{"formula": "Fm-3m Na2O(110) on Fd-3m Ge(110), fit 2", "xc": "r2SCAN+rVV10 with HSE06 band edges", "valence offset (film less substrate) [eV]": -3.77, "conduction offset (film less substrate) [eV]": -0.853}
{"formula": "Pmc21 InGaN2(100) [wurtzite (11-20)] on F-43m AlP(110)", "xc": "r2SCAN+rVV10 with HSE06 band edges", "valence offset (film less substrate) [eV]": -0.605, "conduction offset (film less substrate) [eV]": -1.28}
{"formula": "tetragonal Bi₂OS₂(001)/hexagonal SrP(101̄0) heterointerface", "xc": "r2SCAN+rVV10 with HSE06 band edges", "valence offset (film less substrate) [eV]": -0.909, "conduction offset (film less substrate) [eV]": -1.11}
{"formula": "chalcopyrite AgGaTe₂(101)/hexagonal MoTe₂(0001) heterointerface", "xc": "r2SCAN+rVV10 with HSE06 band edges", "valence offset (film less substrate) [eV]": 0.112, "conduction offset (film less substrate) [eV]": -0.0377}